Computed values

1. AgIr [No. 129], superlattice with a 2 + 2 repeat: PBE bulk modulus B0 165 GPa